DFT results

In2GaAl2As5 (space group I-4m2, No. 119), at the lattice parameters of In2GaAl2P5
functional: HSE
computed minimum direct band gap: 1.876 eV